compound; case; functional; remark; E_vert(0 → -1) − E_V in 4H-SiC [eV]; lattice relaxation energy following the vertical 0 → -1 transition [eV]; E_vert(-1 → 0) − E_V in 4H-SiC [eV]; lattice relaxation energy following the vertical -1 → 0 transition [eV]; configuration-coordinate difference ΔQ between the 0 and -1 charge states [amu^½ Å]
C DB backed by three Si atoms near the interface of SiO2 with the polar faces of 4H-SiC, interface model 4; 0.9 Å into the 4H-SiC from interface 2, the C face, (000-1), of 4H-SiC against SiO2; DFT-HSE06; "one site in one model; this method failed its lab check"; 2.11; 0.57; 0.97; 0.57; 1.1